DFT-r2SCAN gives NaAmP2S6 [P-1] an effective valence band density of states (300 K) of 9.9e+19 cm⁻³, an energy separation to the next valence band of the same spin of 0.04 eV and an energy distance to the opposite-spin VBM of 0.30 eV.
r2SCAN+U gives CaCr3O(PO4)3 [P21/m] an effective valence band density of states (300 K) of 5.2e+20 cm⁻³, an energy separation to the next valence band of the same spin of 0.80 eV and an energy distance to the opposite-spin VBM of 0.57 eV.
r2SCAN+U predicts that Cu2Fe3Sb(PO4)6 [P1] has an effective valence band density of states (300 K) of 3.3e+20 cm⁻³, an energy separation to the next valence band of the same spin of 0.44 eV and an energy distance to the opposite-spin VBM of 0.39 eV.
r2SCAN+rVV10 gives K2GaNpCl6 [R3] an effective valence band density of states (300 K) of 3.5e+20 cm⁻³, an energy separation to the next valence band of the same spin of 0.10 eV and an energy distance to the opposite-spin VBM of 1.49 eV.
r2SCAN+rVV10 predicts that the francium neptunium telluride FrNpTe2 [P63/mmc] has an effective valence band density of states (300 K) of 1.1e+19 cm⁻³, an energy separation to the next valence band of the same spin of 0.00 eV and an energy distance to the opposite-spin VBM of 1.13 eV.
r2SCAN+U gives the rubidium chromium rhenium oxide RbCrReO6 [C2] an effective valence band density of states (300 K) of 8.1e+20 cm⁻³, an energy separation to the next valence band of the same spin of 0.28 eV and an energy distance to the opposite-spin VBM of 0.99 eV.
DFT-r2SCAN gives Gd5Y11O24 [P1] an effective valence band density of states (300 K) of 2.7e+20 cm⁻³, an energy separation to the next valence band of the same spin of 0.01 eV and an energy distance to the opposite-spin VBM of 0.08 eV.
r2SCAN+U predicts that the manganese zirconium tin oxide Mn2ZrSnO6 [R3] has an effective valence band density of states (300 K) of 5.9e+20 cm⁻³, an energy separation to the next valence band of the same spin of 0.00 eV and an energy distance to the opposite-spin VBM of 0.05 eV.